Simulation summary

crystal	case	method	nitrogen–carbon bond length [Å]	nitrogen–silicon bond length [Å]	acceptor···H separation in the H bond accepted from O–H [Å]	height above the topmost non-hydrogen atom of the adsorbate-free surface [Å]
α-cristobalite SiO2(101) slab with single (Q3) silanols at a coverage of 4.9 nm⁻²	N atom (in a molecule with no bond to the surface; bonded to 2 C and Si; accepting an H bond from O) of intact adsorbed SiMe3(NMe2), coverage 0.61 per nm²	r²SCAN+rVV10	1.47	1.78	1.56	1.9